First-principles data

| compound | symmetry | case | method | remark | activation energy of diffusion at a fixed vacancy concentration [eV] |
|---|---|---|---|---|---|
| CoSi$_{2}$ | #225 | vacancy-mediated migration of Li, on Si's site, paired with a vacancy of Si | r²SCAN | this method missed its lab check; an upper bound; a lower path may be missing | 1.53 |
| Mo2N | I41/amd | Cu migration by the vacancy mechanism, on Mo's site, paired with a vacancy of Mo | RPBE on r2SCAN geometries | the same calculation in r2SCAN missed its lab check; the host's order may not be its lowest; the perfect host can distort, which makes this less sure; the ideal crystal is unstable in this method; may not be converged with the cell's size | 2.72 |
| TaSi$_{2}$ | #180 | vacancy-mediated migration of Co, on Si's site, paired with a vacancy of Si | RPBE on r2SCAN geometries | the same calculation in r2SCAN missed its lab check | 0.87 |
| MoSi$_{2}$ | #139 | vacancy-mediated migration of Ni, on Mo's site, paired with a vacancy of Mo | RPBE on r2SCAN geometries | the same calculation in r2SCAN missed its lab check; may not be converged with the cell's size; an upper bound | 5.46 |
| RuAl | #221 | vacancy-mediated migration of Si, on Al's site, paired with a vacancy of Al | r²SCAN | this method missed its lab check; a structure wasn't relaxed in its final electronic state; an upper bound; the vacancy wasn't relaxed in its final electronic state | 3.26 |
| Nb$_{4}$N$_{3}$ | #139 | vacancy-mediated migration of W, on Nb's site, paired with a vacancy of Nb | optB86b-vdW on r2SCAN geometries | the same calculation in r2SCAN missed its lab check | 3.52 |
| Ta$_{2}$N | #162 | vacancy-mediated migration of Cu, on Ta's site, paired with a vacancy of Ta | PBEsol on r2SCAN geometries | the same calculation in r2SCAN missed its lab check | 3.15 |
| Ti5Si3 | P63/mcm | Ta migration by the vacancy mechanism, on Ti's site, paired with a vacancy of Ti | r²SCAN | this method missed its lab check | 3.19 |
| CuAl$_{2}$ | #140 | vacancy-mediated migration of Rh, on Al's site, paired with a vacancy of Al | RPBE on r2SCAN geometries | the same calculation in r2SCAN missed its lab check | 0.61 |
| HfN | #225 | vacancy-mediated migration of Ti, on Hf's site, paired with a vacancy of Hf | r²SCAN | this method missed its lab check | 4.12 |
| NiAl | #221 | vacancy-mediated migration of Mo, on Ni's site, paired with a vacancy of Ni | optB86b-vdW on r2SCAN geometries | the same calculation in r2SCAN missed its lab check; an upper bound | 2.40 |
| Ti$_{2}$AlN | #194 | vacancy-mediated migration of W, on Al's site, paired with a vacancy of Al | optB86b-vdW on r2SCAN geometries | the same calculation in r2SCAN missed its lab check | 0.98 |
| Ti2AlC | P63/mmc | Si migration by the vacancy mechanism, on Al's site, paired with a vacancy of Al | r²SCAN | this method missed its lab check | 0.79 |
| TiB$_{2}$ | #191 | vacancy-mediated migration of Cu, on Ti's site, paired with a vacancy of Ti | optB86b-vdW on r2SCAN geometries | the same calculation in r2SCAN missed its lab check; may not be converged with the cell's size; an upper bound | 4.81 |
| ZrN | #225 | vacancy-mediated migration of Co, on Zr's site, paired with a vacancy of Zr | RPBE on r2SCAN geometries | the same calculation in r2SCAN missed its lab check | 2.41 |
| Al$_{3}$Sc | #221 | vacancy-mediated migration of La, on Al's site, paired with a vacancy of Al | optB86b-vdW on r2SCAN geometries | the same calculation in r2SCAN missed its lab check | 0.73 |
| NiSi | #62 | vacancy-mediated migration of Ti, on Ni's site, paired with a vacancy of Ni, axes b < a < c | optB86b-vdW on r2SCAN geometries | the same calculation in r2SCAN missed its lab check; an upper bound | 1.87 |
| V2N | P-31m | Al migration by the vacancy mechanism, on V's site, paired with a vacancy of V | PBEsol on r2SCAN geometries | the same calculation in r2SCAN missed its lab check | 2.58 |
| Ti$_{2}$N | #136 | vacancy-mediated migration of Mo, on Ti's site, paired with a vacancy of Ti | r²SCAN | this method missed its lab check | 3.02 |
| TiAl$_{3}$ | #139 | vacancy-mediated migration of Co, on Al's site, paired with a vacancy of Al | optB86b-vdW on r2SCAN geometries | the same calculation in r2SCAN missed its lab check | 0.87 |
| TaN | P-6m2 | Ag migration by the vacancy mechanism, on Ta's site, paired with a vacancy of Ta | RPBE on r2SCAN geometries | the same calculation in r2SCAN missed its lab check | 2.41 |
| ZrB$_{2}$ | #191 | vacancy-mediated migration of Ru, on Zr's site, paired with a vacancy of Zr | RPBE on r2SCAN geometries | the same calculation in r2SCAN missed its lab check; may not be converged with the cell's size; an upper bound | 4.31 |
| TiTaN$_{2}$ | #141 | vacancy-mediated Ru diffusion on the N sublattice, an ordered alloy | r²SCAN | this method missed its lab check | 1.54 |
| TiSi$_{2}$ | #70 | vacancy-mediated migration of Rh, on Ti's site, paired with a vacancy of Ti, axes a < b < c | RPBE on r2SCAN geometries | the same calculation in r2SCAN missed its lab check; an upper bound | 3.38 |